Computed values

| compound | space group | theory | ρ_calc [g/cm^3] | energy above the lowest-energy combination of other phases [meV atom⁻¹] | lab value |
|---|---|---|---|---|---|
| silver subfluoride (Ag2F) | P-4m2, #115 | HSE06 | 7.85 | 51 | Ag2F (P-3m1): density = 8.57 g/cm³ |